Computed values

RPBE-D3//r2SCAN+rVV10 run on EtOH adsorbed on bare Si(100), with buckled dimers (p(2×2)), coverage 0.85 per nm², intact (remark: the same calculation in r2SCAN+rVV10 missed its lab check) finished: adsorption energy (negative if bound) = -0.95 eV
r2SCAN+rVV10//rev-vdW-DF2 run on NH2N(ads) → NH2(ads) + N(ads) on HfN(100) (Hf/N termination) (remark: the same calculation in rev-vdW-DF2 missed its lab check; the program warned about an electronic state) finished: forward activation barrier from the adsorbed reactant = 0.79 eV